First-principles data

## antipolar orthorhombic (Pbca) ZrO2 with Y on 12.5% of the cation sites and compensating vacancies on 3.12% of the O sites, with the dopants filling adjacent cation planes in turn, normal to the polar phase's b axis, stress-free, Zr28Y4O62 cell
HSE06 on r²SCAN+rVV10 geometries results
remark: not checked against measurements; the polar phase is strongly distorted
energy relative to the polar orthorhombic Pca2_1 phase: 3.5 meV per formula unit

## antipolar orthorhombic (Pbca) Hf0.5Zr0.5O2 with Lu on 12.5% of the cation sites and Nb on 12.5% of the cation sites, stress-free, one quasi-random Hf12Zr12Lu4Nb4O64 cell
r²SCAN results
remark: not checked against measurements
energy relative to the polar orthorhombic Pca2_1 phase: -10.8 meV per formula unit

## antipolar Pbca phase of HfO2 with Sr substituted on 9.38% of the cation sites and 4.69% of the O sites vacant for charge compensation, stress-free, one quasi-random Hf29Sr3O61 cell
HSE06 on r²SCAN+rVV10 geometries results
remark: not checked against measurements; the polar phase is strongly distorted
energy relative to the polar orthorhombic Pca2_1 phase: -53.1 meV per formula unit

## antipolar orthorhombic (Pbca) ZrO2 with Sc on 12.5% of the cation sites and compensating vacancies on 3.12% of the O sites, stress-free, one quasi-random Zr28Sc4O62 cell
r²SCAN results
remark: not checked against measurements; the polar phase is strongly distorted
energy relative to the polar orthorhombic Pca2_1 phase: 0.8 meV per formula unit